| Formula | Space group | System | Method | Result |
|---|---|---|---|---|
| InLuSc2Se8Tl4 | #12 | pressurized to 1 GPa | PBEsol | reflectance at 589 nm 39.30 %; refractive index at 589 nm 4.256; extinction coefficient at 589 nm 0.648; refractive index at 193 nm 1.039; extinction coefficient at 193 nm 2.051 |
| Au2CoPdSn4 | #12 | (100) biaxial strain, ε = -0.8% | PBEsol+DMFT | largest lasting moment of a d shell in the paramagnet 0.262 μB; largest instantaneous moment of a d shell 1.379 μB; mass enhancement of the quasiparticles 1.216 |